{"compound": "YNbN2O", "space_group": "Pmc21", "method": "PBEsol", "calculated smallest valence-to-conduction band gap at the same k-point [eV]": 2.201}
{"compound": "Al2Se2Te", "space_group": "No. 109", "method": "PBEsol", "remark": "doubtful", "electron effective mass m* [mₑ]": 0.38}
{"compound": "FeMoV2", "space_group": "No. 225", "method": "PBEsol", "Poisson's ratio (Hill)": 0.295, "longitudinal wave velocity of the polycrystalline aggregate [km/s]": 6.982, "transverse sound velocity v_t of the polycrystalline aggregate [km/s]": 3.765, "Debye temperature Θ_D from the average sound velocity [K]": 537.5}
{"compound": "Au4Ga3Sn3", "space_group": "P3m1", "method": "r2SCAN", "enthalpy of formation [eV atom⁻¹]": -0.2}
{"compound": "ZnCaSr3Ba", "space_group": "No. 139", "method": "r2SCAN+SOC", "calculated electronic band gap [eV]": 0.0}
{"compound": "HgK2Rb2P2", "space_group": "No. 166", "system": "sulfur on the phosphorus site, 1 out of 8", "method": "r2SCAN+D3(BJ)", "remark": "doubtful", "net μ_spin per cell [μB]": 0.250, "largest local spin magnetic moment μ_spin [μB]": 0.004}
{"compound": "SnFe2F6", "space_group": "No. 12", "method": "PBEsol+DMFT", "largest lasting magnetic moment of any d shell in the paramagnetic regime [μB]": 3.910, "largest instantaneous d-electron local moment [μB]": 3.923}
{"compound": "In4Cu4Bi3Sb", "space_group": "P-43m", "method": "r2SCAN", "enthalpy of formation [eV atom⁻¹]": 0.1}
{"compound": "In2Al3Y3N8", "space_group": "No. 10", "method": "MACE-MPA-0 (machine-learned potential)", "mean atomic volume [A^3/atom]": 12}
{"compound": "Mn5Si3-type Y5Si3", "system": "beryllium on the silicon site, 1 out of 18", "method": "r2SCAN", "substitution energy [eV]": 2.6}
{"compound": "CsRb2Ag3Bi2", "space_group": "R-3m", "system": "Zn substituting for Ag, 1 in 12", "method": "optB86b-vdW", "remark": "doubtful: it includes the strain energy of another functional's geometry", "substitution energy [eV]": 0.6}
{"compound": "GaTa4Te2Se2S4", "space_group": "No. 44", "method": "PET-MAD-S 1.6 (machine-learned potential)", "polycrystalline shear modulus in the Voigt-Reuss-Hill approximation [GPa]": 17.52, "Hill-averaged Young's modulus [GPa]": 47.73, "Γ-point frequency of the computational cell's topmost phonon branch [cm^-1]": 365.6, "Poisson's ratio (Hill)": 0.362, "longitudinal wave velocity of the polycrystalline aggregate [km/s]": 3.316, "transverse sound velocity v_t of the polycrystalline aggregate [km/s]": 1.540}
{"compound": "MnRbCs2O4(100) slab", "space_group": "No. 44", "system": "t_film = 12.5 Å", "method": "PBEsol", "IP [eV]": 2.7}
{"compound": "ZnRh5Mo4(101) slab", "space_group": "No. 123", "system": "t_film = 10.8 Å", "method": "MACE-MPA-0 (machine-learned potential)", "surface energy per unit area [J m-2]": 2.5}
{"compound": "HgCu2SiS3Te", "space_group": "No. 8", "system": "antimony on the silicon site, 1 out of 4", "method": "HSE06", "remark": "doubtful: a missing or small moment may come from starting with too little spin, or none", "calculated max. energy gap near E_F [eV]": 0.651, "calculated HOMO-LUMO gap [eV]": 0.000}
{"compound": "ZnPtSr2", "space_group": "No. 11", "method": "PET-OMAD-S (machine-learned potential)", "mean atomic volume [A^3/atom]": 27}
{"compound": "corundum-type Ti2O3", "system": "silicon on the oxygen site, 1 out of 24", "method": "r2SCAN", "lattice parameter a [Å]": 5.122, "lattice constant c [Å]": 14.04, "average distance from the impurity site to the 4 nearest atoms [Å]": 2.298, "relative change in volume per atom [%]": 3.116}
{"compound": "GeSi2", "space_group": "No. 164", "system": "phosphorus on the germanium site (next to 4 Ge), 1 out of 16", "method": "PBEsol", "remark": "doubtful", "substitution energy [eV]": 0.2}
{"compound": "In9Y2La", "space_group": "No. 123", "system": "scandium on the yttrium site, 1 out of 4", "method": "HSE06", "substitution energy [eV]": 0.6}
{"compound": "TiZr3Hf3N8", "space_group": "No. 166", "system": "neutral zirconium-on-hafnium antisite defect, 30-site supercell", "method": "HSE06", "D(E) averaged from about 0.4 eV below to about 0.4 eV above E_F [states/eV per atom]": 0.179}
{"compound": "VMo3Te2Se6", "space_group": "No. 6", "method": "LDA", "remark": "doubtful: it includes the strain energy of another functional's geometry", "enthalpy of formation [eV atom⁻¹]": -0.6}
{"compound": "L12 Ni3Mn", "space_group": "No. 221", "system": "indium on the manganese site, 1 out of 8", "method": "r2SCAN", "D(E) averaged from about 0.4 eV below to about 0.4 eV above E_F [states/eV per atom]": 0.629, "spin polarization near the Fermi level [%]": -31.51, "net μ_spin per cell [μB]": 39.46, "largest local spin magnetic moment μ_spin [μB]": 3.642}
{"compound": "Zn2HgCd2S5(010) slab", "space_group": "No. 8", "system": "t_film = 7.9 Å", "method": "r2SCAN+D3(BJ)-ATM", "calculated smallest valence-to-conduction band gap at the same k-point [eV]": 2.010}
{"compound": "Au5Ag4In2", "space_group": "Pbam", "method": "PBEsol", "lowest Γ-point phonon frequency excluding acoustic modes (imaginary reported as negative) [cm^-1]": 21.02}